With HSE06 on r²SCAN geometries, we obtain for an O atom (bonded to 1 In and 2 Ga; to 2 Ga without the defect; 3.19 Å from the defect) at interstitial H (charge +1; as a hydroxyl; nearest metals Ga at 2.5 Å, In at 2.6 Å, Zn at 2.7 Å, In at 2.8 Å and Ga at 2.8 Å) in amorphous 2:3:1 indium-gallium-zinc oxide (remark: such values missed their lab check; a learned potential made the glass) a NQCC C_Q for ¹⁷O of 5.53 MHz.
With dielectric-dependent r²SCAN hybrid on r²SCAN geometries, we obtain for chlorine interstitial at the 90° Shockley partial in Si [Fd-3m] (Burgers vector 1/6⟨112⟩, line along ⟨110⟩, glide plane (111), core structure: glide set, with the single-period reconstruction, one defect per 15.4 Å of line) (remark: the same calculation in r2SCAN missed its lab check; the clean core has a lower form, which was corrected for) a binding energy to the dislocation in charge state +1 (positive = attractive) of 1.59 eV.
With rev-vdW-DF2, we obtain for the band of the O-H stretch of OH bonded to Hf and two Zr (one mode per cell) at the reacting site after the step O-HfCl3* + H2O → O-HfCl2(OH)* + HCl (earlier: HfCl4 binds at O-H and loses Cl as HCl) on hydroxylated m-ZrO2(-111) surface at a bridging OH coverage of 4.5 nm⁻² (in-plane cell area of 1.3 nm²) (remark: such values missed their lab check in r2SCAN+rVV10; the product may have lower forms) a harmonic frequency ω of 3604 cm-1.
With harmonic transition-state theory on rev-vdW-DF2, we obtain for the reaction Hf(NH3)Cp2Cl2* → Hf(NH3)Cp2Cl* + Cl* on Hf/N-terminated HfN(100) (remark: this method missed its lab check on barriers; no saddle, as the path falls straight to the products) a 200 °C forward rate constant, log10(k/s⁻¹) of 10.3, a 300 °C forward rate constant, log10(k/s⁻¹) of 10.8, a 400 °C forward rate constant, log10(k/s⁻¹) of 11.2 and a log₁₀(k_−1/s⁻¹), reverse step, per site with θ = 1 for each reacting adsorbate, T = 300 °C of 5.9.
With r²SCAN+rVV10, we obtain for the reaction SiHCl* → SiH* + Cl* (decomposition of an adsorbed fragment; the group's Cl moves to a surface Ge atom that is two bonds from its site) bridging the two atoms of one dimer (Ge and Ge) on otherwise clean Si(001)-2×1, with its top layer of Ge (2.36 nm² cell) (remark: its k-points omit Γ, so the gap may be too wide) an energy of the slab's highest occupied state with respect to vacuum prior to reaction of -5.19 eV and a lowest unoccupied orbital energy of the unreacted slab on the vacuum scale of -4.45 eV.
With r2SCAN, we obtain for one impact of a neutral 50 eV Ar atom on Cl-covered monoclinic HfO2(-111) with 2.3 terminal (on-top) and 6.9 bridging Cl per nm² (incident along the surface normal, on a trajectory passing 0.48 Å from the Cl atom 1.1 Å above the top and 1.72 Å from the Hf atom 0.6 Å below the top, substrate at 0 K) (remark: not checked against measurements; one trajectory, not a mean) an E(relaxed slab) + E(departed species at rest) − E(initial slab) − E(free projectile) of 2.12 eV.
With LAK with a full core hole on r²SCAN geometries, we obtain for an O atom (neighbours Zn at 1.95 Å (which has 4 O), Zn at 1.99 Å (4 O), In at 2.14 Å (5 O), In at 2.52 Å (6 O); 3.9 Å from the defect) at an O vacancy (charge +2; the missing O was bonded to 4 In; nearest metals In at 2.3 Å, In at 2.4 Å, In at 2.5 Å, In at 2.8 Å and Zn at 3.4 Å) in amorphous In-Zn oxide (In:Zn = 2:1) (1 eV broadening, energy scale calibrated to ZnO's measured peak) (remark: not checked against measurements; a learned potential made the glass) a cross section at the 1st of 4 maxima in the O K-edge NEXAFS spectrum of 0.97 Mb, an O K-edge XAS peak cross-section (peak 2 of 4) of 0.68 Mb, an O K-edge XANES intensity at the top of peak 3 of 4 (as a cross section) of 0.68 Mb and an O K-edge absorption cross section at the 4th of 4 peaks of 0.42 Mb.
With HSE06 ΔSCF on r²SCAN+rVV10 geometries, we obtain for a Co atom (bonded to 7 C, and to Ga of the surface) of intact adsorbed CoCp(CO)2 on clean (110)-oriented GaAs surface (adsorbed at a surface density of 0.74 × 10¹⁴ per cm²) (remark: not checked against measurements; less sure, as electrons probably drifted into a level that the hole pulls down; less sure for a transition metal in a compound) a Co 2p3/2 CLS vs. Co bonded to 7 C in the free CoCp(CO)2 molecule of -0.47 eV.
Calculations on Ru diffusion along the Σ11 (113)[1-10] symmetric tilt grain boundary in fcc Rh with r2SCAN (remark: this method missed its lab check) yield an energy difference between substitutional Ru and the most stable state of Ru there of 0.00 eV.
Calculations on an O atom (bonded to 1 Ti at 1.74 Å, 1 Al at 1.97 Å and 1 In at 2.44 Å; bonded to the added Ti; 0.7 Å into the amorphous In3GaZn2O8 from the interface) at Ti on In's site with added H (charge +2; 1.9 Å into the amorphous In3GaZn2O8 from the interface) in a stack of amorphous Al2O3 on amorphous In3GaZn2O8 with HSE06 ΔSCF (remark: atoms' shifts narrowly missed their lab check; one small model of the interface) yield a XPS binding-energy shift of O 1s from the same atom's defect-free value of 0.99 eV.
Calculations on a zero-bias junction of FE ZrO2(001) (Pca2_1) with Ti-terminated TiN(111) on both sides (8 cation planes thick, rock-salt TiN strained to fit the film, abrupt single-domain model, polarization counted from cubic fluorite, with 1/2 O removed for each outermost cation at its top interface, polarized away from the top interface, planes counted from the interface that the polarization points away from) with r²SCAN+rVV10 (remark: not checked against measurements) yield an out-of-plane polar cation–anion displacement δ_z in cation plane 2 of 0.25 angstrom, an out-of-plane polar cation–anion displacement δ_z in cation plane 3 of 0.27 angstrom, an out-of-plane polar cation–anion displacement δ_z in cation plane 4 of 0.27 angstrom, an out-of-plane polar cation–anion displacement δ_z in cation plane 5 of 0.27 angstrom, an out-of-plane polar cation–anion displacement δ_z in cation plane 6 of 0.27 angstrom and an out-of-plane polar cation–anion displacement δ_z in cation plane 7 of 0.27 angstrom.
Calculations on a Ta atom (in Cl4Ta; bonded to 4 Cl, and to 2 N of the surface) of reacted TaCl5 (split into Cl4Ta (on Al and N) and Cl (on Al)) on clean (10-10)-oriented AlN surface (adsorbed at a surface density of 1.08 × 10¹⁴ per cm²) with HSE06 ΔSCF on r²SCAN+rVV10 geometries (remark: not checked against measurements; other products may be lower; less sure for a transition metal in a compound) yield a tantalum 4f7/2 core-electron binding energy shift (ΔCEBE) from Ta bonded to 5 Cl in gaseous TaCl5 of -3.08 eV.
Calculations on an O atom (bonded to 1 In, 1 Ga and 2 Zn; 3.74 Å from the defect) at an O vacancy (charge 0; the missing O was bonded to 1 In and 2 Zn; nearest metals Zn at 1.6 Å, In at 1.6 Å, Zn at 1.9 Å, Ga at 3.4 Å and Ga at 3.6 Å) in amorphous 1:2:1 indium-gallium-zinc oxide with r2SCAN (remark: not checked against measurements; a learned potential made the glass; with the core hole its sign may differ) yield an initial-state ΔBE(O 1s) vs. the O mean in the defect-free film of 0.28 eV and an initial-state chemical shift of the O 1s XPS binding energy from the same atom's defect-free value of 0.09 eV.
With optB88-vdW//rev-vdW-DF2, we obtain for Mo(CH2CHCH2)4 adsorbed on Mo(110) with an O precoverage of 11.4 nm⁻² (in-plane cell area 1.75 nm²) (remark: the same calculation in rev-vdW-DF2 missed its lab check on clean surfaces; the layer has a lower arrangement that the search missed) a surface binding energy of the adsorbate, E_b (negative if bound) of -1.22 eV.
Calculations on a shorted capacitor of monoclinic (P21/c) ZrO2 (001) between Ni(001) electrodes (8 cation planes thick, clamped to the polar phase's lattice, twofold axis a along the polar phase's long axis, fcc Ni strained to fit the film, abrupt single-domain model, at the wider of its two interfaces) with r²SCAN+rVV10 (remark: not checked against measurements) yield a vertical distance between the outermost film cations and the electrode's surface plane of 2.59 angstrom, an interface-plane rumpling on the electrode side of 0.37 angstrom, an areal Bader charge density of the nearer half of the electrode of 0.65 e/nm², a mean magnetic moment in the electrode's first plane of 0.70 μB, an avg. Bader charge, outermost film O of -1.26 e and a furthest extent of the film's oxygen beyond its last cation layer towards the electrode of 1.12 angstrom.
Calculations on the aqueous cleavage of the Si-Si bond of SiF3-SiH2CH3 (a cluster model of carbon-doped silicon) by HF2⁻ (3 additional explicit H₂O, etchant at 1 mol L⁻¹, associative reaction path) with LC-ωPBE-D3(BJ)/SMD//B3LYP-D4 (remark: this method missed its lab check) yield a Gibbs energy of activation Δ‡G for TS1 measured from the isolated reactants (formation of the Si-F bond, 25 °C) of 22.4 kJ mol⁻¹, a relative free energy ΔG of the adduct IM1 at 25 °C (separated reactants taken as zero) of -8.8 kJ mol⁻¹, a ΔG(TS2, Si–F formation + H transfer) vs. separated reactants at 25 °C of 24.4 kJ mol⁻¹, a G(INT2, adduct) − G(separated reactants) at 25 °C of 18.8 kJ mol⁻¹, a Gibbs energy of the third transition state relative to the separated reactants (Si-Si breaks and 2 H transfers, 25 °C) of 93.2 kJ/mol and a relative free energy of the product complex (PC) at 25 °C, with the sum of the isolated reactants set to zero of -134.2 kJ mol⁻¹.
Calculations on a surface Ru atom (bonded to O and 9 Ru, and to N of the adsorbate; 1.1 Å below the adsorbate-free surface's top heavy atom; one of 2 alike) beside intact adsorbed NH on Ru(0001)-(2×2) with 0.25 ML of O in hcp sites (adsorbed at a surface density of 0.99 × 10¹⁴ per cm²) with PBEsol ΔSCF on r²SCAN+rVV10 geometries yield a BE(Ru 3d5/2) relative to the Fermi edge with single-line experimental calibration of 280.26 eV and a Ru 3d5/2 binding energy shift relative to the substrate peak of 0.27 eV.
Calculations on V_Ni-mediated Au_Ni diffusion in Ni [Fm-3m] (path: the lowest for long-range travel) with PBEsol (remark: the same calculation in RPBE missed its lab check) yield a migration volume ΔV_m = ∂E_m/∂P of 1.7 Å³, a lowest slope of migration energy vs. tensile biaxial strain in the (111) plane among hop orientations of -45 meV/%, a highest slope of migration energy vs. tensile biaxial strain in the (111) plane among hop orientations of -21 meV/%, a (∂E_m/∂ε)_min over orientations, uniaxial stress along [100], tension positive of -92 meV/% and a maximum strain derivative of the migration barrier over orientations, uniaxial stress along [100] (tensile strain positive) of 44 meV/%.
Calculations on the band of the antisymmetric Hf-O stretch of OH bonded to Hf (the lower in wavenumber of 2 such; one mode per cell) at the reacting site before the step O-H* + O-Hf(OH)3* → (O)2Hf(OH)2* + H2O (earlier: HfCl4 binds at O-H and loses Cl as HCl, then H2O replaces the grafted group's Cl with OH, releasing HCl (three times)) on OH-terminated α-Al2O3(0001) with 15.3 bridging OH nm⁻² (in-plane cell area of 1.4 nm²) with rev-vdW-DF2 (remark: such values missed their lab check in r2SCAN+rVV10; less sure, as it couples to atoms that were held) yield a harmonic frequency ω of 522 cm-1.
Calculations on the reaction Co* + 2 Cl* + HNMe2(g) → CoCl(NMe2)(g) + HCl(g) at the added Co atom (originally bonded to 4 Cl) on CoCl2(10-14) slab with one more CoCl2 unit (surface area of 1.49 nm² per cell) with HSE06-D3(BJ)//r²SCAN+rVV10 (remark: r2SCAN+rVV10 missed its lab check on which materials etch) yield an overall reaction energy per atom removed of 2.43 eV.
Calculations on an N atom (bonded to 3 Ga at 1.84 to 1.85 Å; 2.2 Å from the defect's centre; 6.3 Å into the GaN from the interface at the N face (000-1) of GaN) at a Ga vacancy (charge -2; spin moment 1 μB; 4.2 Å into the GaN from the interface at the N face (000-1) of GaN) in a stack of Al2O3/GaN(0001) interface with HSE06 (remark: one small model of the interface; the glass has partly ordered) yield a net charge on N from ground-state IAO population analysis of -0.91 e.
Calculations on an O atom (of a hydroxyl; neighbours Ga at 2.03 Å (which has 5 O), In at 2.08 Å (4 O); H at 0.981 Å; 0.98 Å from the defect) at interstitial H (charge +1; as a hydroxyl; nearest metals Ga at 2.4 Å, In at 2.7 Å, Ga at 2.8 Å, Zn at 2.9 Å and In at 3.5 Å) in amorphous InGaZnO4 of low density (5.53 g/cm³) (1 eV broadening, energy scale calibrated to ZnO's measured peak) with r²SCAN with half a core hole (remark: such values missed their lab check; a learned potential made the glass) yield an O K-edge absorption onset at a cross section of 0.25 Mb of 532.45 eV, a center of mass of the O K-edge XAS spectrum between 528 and 548 eV of 539.86 eV, an energy of the 1st of 3 peaks in the oxygen K-edge X-ray absorption spectrum of 536.9 eV, an O K-edge NEXAFS peak energy (2nd peak out of 3) of 539.1 eV and an O K-edge absorption peak energy (3rd of 3 peaks) of 546.1 eV.
Calculations on an O atom (bonded to 3 In; to 3 In and 1 Zn without the defect; 3.10 Å from the defect) at interstitial H (charge +1; as a hydroxyl; nearest metals Zn at 2.3 Å, In at 2.5 Å, In at 2.5 Å, In at 2.7 Å and In at 2.8 Å) in amorphous In-Zn-O with In:Zn = 1:3 with HSE06 on r²SCAN geometries (remark: such values missed their lab check; a learned potential made the glass) yield a NQCC C_Q for ¹⁷O of 5.23 MHz.
Calculations on the band of the Si-O stretch of OH bonded to Ru and Si (one mode per cell) at the reacting site after the step O-H* + Ru(EtCp)(dmpd) → O-Ru(EtCp)* + Hdmpd (dmpd = 2,4-dimethylpentadienyl) on (101) surface of α-cristobalite SiO2 with 4.9 Q³ silanols/nm² (in-plane cell area of 1.6 nm²) with PBEsol (remark: not checked against measurements; the product may have lower forms) yield an I_IR per cell (E ⊥ surface) of 23 km/mol.
Calculations on the ligand transfer F* + Hacac → acac* + HF, which hands acac to a top In atom (originally bonded to 3 O and 3 F) on F-covered bixbyite In2O3(111) with 3.4 F atoms per nm² (surface area of 1.78 nm² per cell) with r²SCAN+rVV10 (remark: this method missed its lab check on barriers; a barrierless path may exist; a higher saddle may lie on the way; a more strongly bound state lies off this path; no saddle was found; the barrier may be largely the molecule's release from another site; the ligand ends on another atom; the reagent may bind far more strongly at the surface's O) yield an overall energy barrier, desorption included (largest energy rise from any state to any later state) of 0.73 eV.
With r2SCAN, we obtain for Ag at the Σ9 (114)[1-10] symmetric tilt grain boundary in fcc Cu (substituting for Cu, 3.69 solute atoms per nm²) (remark: a lower structure may exist) a closest Ag-Ag approach of 2.53 angstrom, a shortest silver-copper distance of 2.66 angstrom, a net atomic charge of the Ag solute from Bader analysis of -0.05 e and an additional expansion perpendicular to the boundary plane vs. the clean boundary of 0.18 angstrom.
Calculations on F on O's site next to O on N's site in Si2N2O [Cmc21] (charge +1, spin 1/2, about C1 symmetry, nucleus: N with 3 Si at 1.71 to 1.75 Å, 1.71 Å from the atom with the most spin) with PBEsol on HSE06 geometries (remark: this charge is never the stable one) yield an a_iso(¹⁴N) of 20.8 MHz, a ¹⁴N anisotropic hyperfine constant b (A∥ = a + 2b) of 2.76 MHz, a C_Q(¹⁴N) of -2.00 MHz and a Voronoi atomic spin population ρ of 0.055 electrons.
With r²SCAN+rVV10, we obtain for the reaction SiH3* + H* → SiH4(g) (recombinative desorption) at an adatom and the nearest rest atom (N-SiH3 and In-H) on otherwise hydrogen-covered (0001) surface of InN in its (2 × 2) reconstruction with nitrogen adatoms (A = 1.30 nm² per surface cell) (remark: this method missed its lab check on barriers; the reference surface relaxed to a lower form) a ΔE‡ of 2.81 eV and an E_a,rev (from adsorbed products) of 0.01 eV.
With LAK on r²SCAN geometries, we obtain for a Zn atom (bonded to 4 O; 3.99 Å from the defect) at an O vacancy (charge +2; the missing O was bonded to 4 In; nearest metals In at 2.6 Å, In at 2.7 Å, In at 2.7 Å, In at 2.8 Å and Zn at 3.4 Å) in amorphous In-Zn-O with In:Zn = 1:1 (remark: such values missed their lab check; a learned potential made the glass; includes a lasting rearrangement of the glass; the sign means little, as η is near 1) an electric quadrupole interaction constant C_Q(⁶⁷Zn) of 19.7 MHz.
Calculations on an O atom (bonded to 1 In and 1 Ga at 1.81 to 2.04 Å) in amorphous In-Ga-Zn oxide (In:Ga:Zn = 3:1:1) (defect-free, quenched sample 8) with r2SCAN (remark: such values missed their lab check; a learned potential made the glass) yield a NQCC C_Q for ¹⁷O of 5.10 MHz and an electric-field-gradient (EFG) asymmetry η of 0.32.
Calculations on an O atom (bonded to 4 In; 2.70 Å from the defect) at an O vacancy with one H 3.7 Å away (charge -1; as H on metal; the missing O was bonded to 3 In; the metals nearest to the vacant site are In at 1.9 Å, In at 2.0 Å, In at 2.4 Å, In at 2.7 Å and Zn at 4.0 Å) in amorphous In-Zn-O with In:Zn = 5:1 with r2SCAN (remark: not checked against measurements; a learned potential made the glass; the structure isn't a minimum in HSE06; it may ionize in a larger cell; metals trap two of the electrons, and in HSE06 such forms are almost never as stable as charge +1; without the cell's charged background, about 0.2 eV higher per unit of positive charge; with the core hole its sign may differ) yield an initial-state ΔBE(O 1s) vs. the O mean in the defect-free film of -0.16 eV and an initial-state chemical shift of the O 1s XPS binding energy from the same atom's defect-free value of -0.20 eV.
With r²SCAN+rVV10, we obtain for a single Fe adatom at an A step (with a square microfacet) of Zn(0001) (remark: the adatom is metastable, as it's lower once it enters or rearranges the surface) a first-neighbor distance to Zn at the foot of the step of 2.41 angstrom, a Bader partial charge at the base of the step of 0.21 e and an unsigned Hirshfeld atomic spin moment at the foot of the step of 3.15 Bohr magnetons.